With DFT (PBE), we obtain for C<sub>2</sub>GaTa (space group #160) a heat of formation of 0.27 eV atom⁻¹. Calculations on As<sub>2</sub>SrZr (space group #166) with DFT (PBEsol) yield an electronic DOS in a window of about ±0.4 eV centered on the Fermi energy of 0.204 states/eV per atom.